(010)-oriented In₃GaN₂As₂ surface (No. 8), 9.6-Å-thick slab by HISS -> ionization energy 5.6 eV
gray As (No. 166), two-dimensional structure, 2-layer stack by r2SCAN+D4 -> ionization energy 5.3 eV
(010)-oriented GaAl₃P₂Sb₂ surface (No. 8), 6.2-Å-thick slab by HISS -> ionization energy 5.9 eV
(010)-oriented Ba₂ThCu₂S₅ surface (No. 12), 4.1-Å-thick slab by r²SCAN -> ionization energy 4.1 eV